When chalcopyrite MgSnP2 is calculated with HSE06's gap, shifted by Allen-Heine-Cardona theory (r2SCAN) and a learned potential's expansion (of a structure that only it relaxed), the renormalized bandgap at 300 K with phonons from r²SCAN is 1.89 eV. When ZnAlAsSe [R3m, No. 160] is calculated with HSE06's gap, shifted by Allen-Heine-Cardona theory (r2SCAN) and a learned potential's expansion (of a structure that only it relaxed), the renormalized bandgap at 300 K with phonons from r²SCAN is 2.21 eV. When Sc2In4O9 [P-3c1, No. 165] is calculated with HSE06's gap, shifted by Allen-Heine-Cardona theory (r2SCAN) and a learned potential's expansion (of a structure that only it relaxed), the renormalized bandgap at 300 K with phonons from r²SCAN is 3.52 eV. We ran HSE06's gap, shifted by Allen-Heine-Cardona theory (r2SCAN) and a learned potential's expansion (of a structure that only it relaxed) on cubic indium germanate and found that its renormalized bandgap at 300 K with phonons from r²SCAN is 2.40 eV.